compound & symmetry & theory & result & experiment \\
\hline
Zr6FeAu2 & P-62m & DFT-r2SCAN & resistivity times mean free path along worst axis 23.1 ×10⁻¹⁶ Ω m²; spin polarisation of current -9 % & - \\
Hf$_3$Ga$_4$ intermetallic & Cmcm, no. 63 & DFT-r2SCAN & plasma frequency 3.53 eV; rms Fermi velocity 4.46 ×10⁵ m/s; resistivity times mean free path 18.5 ×10⁻¹⁶ Ω m²; lowest plasma frequency 3.46 eV; highest plasma frequency 3.60 eV; resistivity times mean free path along best axis 17.4 ×10⁻¹⁶ Ω m² & - \\
SrCePuN3 & P21/m & DFT-r2SCAN & computed band gap 0.14 eV & - \\
Sr4SbAs & P4/mmm & r²SCAN+rVV10 & nearest neighbours (Sr–As) 3.23 Å; nearest neighbours (Sr–Sb) 3.35 Å & - \\
MgZnSe$_2$ (magnesium zinc selenide) & Pmn2$_1$, no. 31 & r²SCAN+rVV10 & hole mass (along a) 0.48 m_e; hole mass (along c) 1.0 m_e; hole mass (along b) 2.6 m_e & - \\
CsCl-type EuSe & - & r²SCAN+rVV10 & magnetisation 1.60 T; spin polarisation at Fermi level 100 % & EuSe (Fm-3m): saturation magnetisation 1.32 T \\
CuPu$_3$S$_6$ (copper plutonium sulfide) & Cmc2$_1$, no. 36 & DFT-r2SCAN & band centre from the Fermi level (filled shells, S 3p) -2.98 eV & - \\
PdP$_2$S$_6$ & C2, no. 5 & r²SCAN+rVV10 & bulk over shear modulus 1.69; longitudinal sound speed 4.08 km/s; transverse sound speed 2.35 km/s; mean sound speed 2.60 km/s; Debye temperature 282 K; minimum lattice thermal conductivity 0.64 W/(m K) & - \\
BaMoO$_3$(SeO$_3$) & P2$_1$/c, no. 14 & DFT-r2SCAN & elastic constant (C46) -4.1 GPa & - \\
Ba$_2$PCl & R$\bar{3}$m, no. 166 & r²SCAN+rVV10 & bulk over shear modulus 1.73; longitudinal sound speed 3.73 km/s; transverse sound speed 2.13 km/s; mean sound speed 2.37 km/s; Debye temperature 216 K; minimum lattice thermal conductivity 0.42 W/(m K) & - \\
Pd5Au4In & P4/mmm & DFT-r2SCAN & field gradient Vzz (In) 2.00 ×10²¹ V/m²; field gradient's asymmetry (In) 0.00; quadrupole coupling size (In) 37.4 MHz; highest NQR line (In) 6.23 MHz & - \\
monoclinic Cs2LaCeS4 (cesium lanthanum cerium sulfide) & P2/m & r²SCAN+rVV10 shifted to the HSE06 gap & refractive index at long wavelengths 2.00; electronic permittivity 3.98; refractive index at 589 nm 2.05; birefringence at long wavelengths 0.065; birefringence at 589 nm 0.075; Abbe number 26 & - \\